DFT results

PBE0-D3(BJ)/SMD//B3LYP-D4 with 12 explicit outer waters run on acid dissociation [Ce(C2H4NO2)(H2O)7]²⁺ ⇌ [Ce(C2H4NO2)(OH)(H2O)5]⁺ + H2O + H⁺ in water, ligand, in any protonation state: glycinate (remark: the same calculation in ωB97M-V/SMD missed its lab check; the method's mean absolute error on like measurements is 2.2 log units) finished: acid ionization constant (pK_a) at 25 °C = 9.5